First-principles data

Q: What does r2SCAN+rVV10 give for the band of the antisymmetric Si-O stretch of O bonded to C and Si (mixed with the skeletal bend at Si bonded to C and three O; O-C stretch of CH3 bonded to O; one mode per cell) at the reacting site after the step O-H* + Si(nPr)(OMe)3 → O-Si(nPr)(OMe)2* + MeOH on amorphous SiO2 with a surface OH density of 4.1 nm⁻² (A_cell = 1.5 nm²) (remark: one small patch, and a learned potential made the glass; the product may have lower forms)?
A: The mean length of the stretching bonds is 1.637 Å, the Cartesian force constant between the bond's two atoms (along the bond) is 24.3 eV/Å² and the share of the named motion in the band is 33 %.